Ga₂CuNiCo [P3m1]; GGA-PBEsol; formation enthalpy -0.2 eV per atom
NiCoLaAs₂ [I4̄m2], [001] axis strained by -3%, remaining dimensions unchanged; MACE-MPA-0 (machine-learned potential); lowest ω_opt(Γ) (< 0 if imaginary) 19.54 cm⁻¹
ZnPt₂Rh [Cmmm]; OFR2; formation enthalpy -0.3 eV per atom
ZnCu₂Sc [Fm3̄m]; r2SCAN+D3(BJ)-ATM+SOC; formation enthalpy -0.3 eV per atom
Heusler InNi₂Mg; GGA-PBEsol; near-Fermi-level density of states (DOS, window half-width ≈ 0.2 eV) 0.597 states/eV per atom; Fermi velocity averaged over the Fermi surface 5.697 10⁵ m/s
BiIn₂Ni₄Ti₄Sb [I4̄]; PET-OMat-S (machine-learned potential); formation enthalpy -0.4 eV per atom
Sr2TaNbF14 [Pm], +1.5% biaxial strain in the (001) plane; GGA-PBEsol; static dielectric constant κ 11
Pb₂CaSrO₆ [Pmc2₁]; r²SCAN (remark: doubtful); relative permittivity ε_r (electronic contribution, averaged over directions) 5.585; mean long-wavelength refractive index 2.363
YOsH6 [R-3m]; MACE-MPA-0 (machine-learned potential) (remark: doubtful: it relaxed to a cell whose proportions differ from the given one's by over 8%); mean atomic volume 8 A^3/atom
YCoRuP2 [F222]; PBEsol+DMFT; largest screened d-shell local moment in the paramagnetic phase 0.172 μB; highest instantaneous on-site magnetic moment of the d electrons 1.435 μB; ratio of the quasiparticle effective mass to the band mass 1.195
GeSi₉ [R3m]; r²SCAN; mean atomic volume 20 A^3/atom
Cd₄BeS₅ [I4̄], P = 1 GPa; N12; calculated band gap 1.8 eV